Calculated properties

baddeleyite-type hafnium oxide, Lu–Ti complex (LuHf–TiHf), charge +1, spin 1, about C1 symmetry, nucleus: Hf with 7 O at 2.03 to 2.21 Å, 4.46 Å from the atom with the most spin by HSE (remark: hardly checked against measurements for such a metal; the isotropic part lacks core polarization) => isotropic component of the ¹⁷⁷Hf hyperfine tensor -9.57 MHz, ¹⁷⁷Hf anisotropic hyperfine parameter b (A∥ = a + 2b) 0.57 MHz
ordered Hf0.5Zr0.5O2 (space group Pc), N–Si complex (NO–SiHf), polar orthorhombic phase, Hf and Zr in alternate (001) planes, charge 0, spin 1/2, on the O site with 2 Hf and 1 Zr at a mean 2.11 Å, about C1 symmetry, nucleus: Hf with 6 O at 2.10 to 2.22 Å and 1 N at 2.25 Å, 2.25 Å from the atom with the most spin by DD-PBE0 on HSE06 geometries (remark: this charge is never the stable one; the isotropic part lacks core polarization) => isotropic component of the ¹⁷⁷Hf hyperfine tensor -20.1 MHz, ¹⁷⁷Hf anisotropic hyperfine parameter b (A∥ = a + 2b) -0.65 MHz